We ran PBEsol on O diffusion along the Σ11 (332)[1-10] symmetric tilt grain boundary in bcc Mo (remark: the same calculation in r2SCAN missed its lab check) and found that its migration barrier of the interstitial O (along [1-10]) is 2.03 eV and its migration barrier of the interstitial O (along [11-3]) is 1.30 eV.